[r2SCAN meta-GGA] lanthanum gadolinium oxide LaGdO₂ (space group R-3m): crystallographic density Dx = 8.56 g/cm³, energy relative to the most stable decomposition products = 32 meV per atom, E_coh per atom = 6.46 eV atom⁻¹, DOS(EF) = 0.30 per eV per atom
[r2SCAN meta-GGA] Mn2CoGa (space group Cmcm): crystallographic density Dx = 7.58 g/cm³, energy relative to the most stable decomposition products = -37 meV per atom, E_coh per atom = 3.78 eV atom⁻¹, DOS(EF) = 0.40 per eV per atom
[r2SCAN+rVV10] PtSnIrS5 (space group P-1): crystallographic density Dx = 6.65 g/cm³, E_coh per atom = 4.51 eV atom⁻¹
[r2SCAN meta-GGA] iron orthosilicate (space group R3m): crystallographic density Dx = 4.93 g/cm³, energy relative to the most stable decomposition products = 77 meV per atom, E_coh per atom = 5.66 eV atom⁻¹; vs measured: Fe2SiO4 (fayalite, Pnma): density 4.32 g/cm³
[r2SCAN meta-GGA] Co-Rh-Pt compound Co₆RhPt (space group Fm-3m): crystallographic density Dx = 11.22 g/cm³, E_coh per atom = 4.97 eV atom⁻¹, DOS(EF) = 0.687 per eV per atom
[r2SCAN meta-GGA] copper indium aluminum selenide Cu₄In₃AlSe₈ (space group P1): crystallographic density Dx = 5.48 g/cm³, energy relative to the most stable decomposition products = 3 meV per atom, E_coh per atom = 3.52 eV atom⁻¹
[r2SCAN meta-GGA] Ca-Mn-Al compound Ca₂MnAl₃ (space group C2): crystallographic density Dx = 2.81 g/cm³, energy relative to the most stable decomposition products = 56 meV per atom, E_coh per atom = 3.29 eV atom⁻¹, DOS(EF) = 0.51 per eV per atom
[r2SCAN meta-GGA] Ca₂Ge₂O₈ (space group R3): crystallographic density Dx = 3.53 g/cm³, energy relative to the most stable decomposition products = 77 meV per atom, E_coh per atom = 4.93 eV atom⁻¹
[r2SCAN+rVV10] zinc zirconium sulfide Zn₃ZrS₅ (space group P3m1), spin-restricted: crystallographic density Dx = 4.03 g/cm³, E_coh per atom = 4.15 eV atom⁻¹, DOS(EF) = 0.114 per eV per atom
[r2SCAN meta-GGA] ZnHgSeI₂ (space group Cm): crystallographic density Dx = 5.92 g/cm³, energy relative to the most stable decomposition products = 62 meV per atom, E_coh per atom = 1.89 eV atom⁻¹
[r2SCAN meta-GGA] FeTiTe (space group F-43m): crystallographic density Dx = 7.70 g/cm³, energy relative to the most stable decomposition products = 150 meV per atom, E_coh per atom = 4.28 eV atom⁻¹
[r2SCAN meta-GGA] Pd-Ag-Ga compound PdAgGa₂ (space group P2₁): crystallographic density Dx = 9.24 g/cm³, energy relative to the most stable decomposition products = 57 meV per atom, E_coh per atom = 3.45 eV atom⁻¹, DOS(EF) = 0.31 per eV per atom
[r2SCAN+rVV10] indium aluminum tin nitride InAlSn₃N₄ (space group P3m1): crystallographic density Dx = 6.38 g/cm³, energy relative to the most stable decomposition products = 292 meV per atom, E_coh per atom = 4.12 eV atom⁻¹, DOS(EF) = 0.20 per eV per atom
[r2SCAN+rVV10] molybdenum monosulfide (space group P6₃/m): crystallographic density Dx = 5.22 g/cm³, energy relative to the most stable decomposition products = 158 meV per atom, E_coh per atom = 5.13 eV atom⁻¹, DOS(EF) = 0.45 per eV per atom
[r2SCAN+U] molybdenum technetium oxide Mo₄TcO₁₄ (space group P3m1): crystallographic density Dx = 3.76 g/cm³, energy relative to the most stable decomposition products = 50 meV per atom, DOS(EF) = 0.08 per eV per atom
[r2SCAN meta-GGA] tin germanide Sn₇Ge₃ (space group Imm2): crystallographic density Dx = 5.55 g/cm³, energy relative to the most stable decomposition products = 33 meV per atom, E_coh per atom = 3.41 eV atom⁻¹, DOS(EF) = 0.02 per eV per atom